Calculations on VW2C2N (space group Amm2) with HISS yield a density of states within about 0.2 eV of the Fermi level of 0.059 states/eV per atom.